Calculations on the band of the skeletal bend at Hf bonded to three N and O (mixed with the torsion of CH3 bonded to N; skeletal bend at N bonded to two C and Hf; one mode per cell) at the reacting site after the step O-H* + Hf(NMe2)4 → O-Hf(NMe2)3* + HNMe2 on Ge(100)-(2×1) with coadsorbed OH and H (one pair per dimer, all OH along one edge of the dimer row) (1.3 nm² cell) with r2SCAN+rVV10 (remark: not checked against measurements; this method's intensities are noisy on Si and Ge, and weak ones by twofold or more; the product may have lower forms) yield a surface-normal component of the infrared intensity per cell of 3.2 km/mol.
Calculations on the band of the symmetric N-H stretch of weakly hydrogen-bonded NH2 bonded to Si (3 modes per cell) at the reacting site after the step N-H* + SiMe3(NMe2) → N-SiMe2(NMe2)* + CH4 on β-Si3N4(0001) with 6.0 NH2 and 6.0 NH per nm² (1.5 nm² cell) with rev-vdW-DF2 (remark: not checked against measurements; the product may have lower forms) yield a surface-normal component of the infrared intensity per cell of 35 km/mol.
Calculations on the band of the Ge-H stretch of GeH bonded to three Si (one mode per cell) at the reacting site before the step H* + H* → H2(g) (at neighbouring atoms of two dimers in one row (Si-H and Ge-H)) on otherwise clean Si(001)-(2×1) surface (2.4 nm² cell) with rev-vdW-DF2 (remark: not checked against measurements) yield a surface-normal component of the infrared intensity per cell of 22 km/mol.
Calculations on the band of the bend of OH bonded to two Al (the highest in wavenumber of 3 such; 5 modes per cell) at the reacting site before the step O-H* + MoCl5 → O-MoCl4* + HCl on α-Al$_2$O$_3$(0001) (hydroxylated, bridging OH: 15.3 nm⁻²) (1.4 nm² cell) with DFT-PBEsol (remark: not checked against measurements) yield a surface-normal component of the infrared intensity per cell of 54 km/mol.
With DFT-PBEsol, we obtain for the band of the bend of SiH bonded to two Cl and O (mixed with the skeletal bend at SiH bonded to two Cl and O; the higher in wavenumber of 2 such; one mode per cell) at the reacting site after the step O-H* + SiHCl3 → O-SiHCl2* + HCl on amorphous SiO2 with 4.1 OH per nm² (1.5 nm² cell) (remark: not checked against measurements; one small patch, and a learned potential made the glass; the product may have lower forms) a surface-normal component of the infrared intensity per cell of 7.5 km/mol.
Calculations on the band of the bend of OH bonded to two Hf (the higher in wavenumber of 2 such; one mode per cell) at the reacting site before the step O-H* + ZnEt2 → O-ZnEt* + C2H6 on hydroxylated m-HfO$_2$($\bar{1}$11) surface (OH coverage: 2.3 nm⁻² terminal, 2.3 nm⁻² bridging) (1.3 nm² cell) with rev-vdW-DF2 (remark: not checked against measurements) yield a surface-normal component of the infrared intensity per cell of 0.2 km/mol.
With rev-vdW-DF2, we obtain for the band of the bend of SiH bonded to two Cl and Si (the lower in wavenumber of 2 such; one mode per cell) at the reacting site after the step SiH2Cl2(g) → SiHCl2* + H* (at the two atoms of one dimer (bare Si and bare Si)) on clean Si0.25Ge0.75(001)-2×1 (2.5 nm² cell) (remark: not checked against measurements; the product may have lower forms) a surface-normal component of the infrared intensity per cell of 68 km/mol.
With rev-vdW-DF2, we obtain for the band of the antisymmetric Mg-F stretch of F bonded to three Mg (mixed with the motion of the slab's own bonds; 15 modes per cell) on fluorinated MgO(111), with 13.1 bridging F per nm² (0.9 nm² cell) (remark: not checked against measurements) a surface-normal component of the infrared intensity per cell of 0.0 km/mol.
With rev-vdW-DF2, we obtain for the band of the Ge-Cl stretch of Cl bonded to Ge (4 modes per cell) on Cl:Si$_{0.5}$Ge$_{0.5}$(100)-2×1 with both atoms of every dimer singly Cl-terminated (1.2 nm² cell) (remark: not checked against measurements; one random arrangement of the alloy) a surface-normal component of the infrared intensity per cell of 20 km/mol.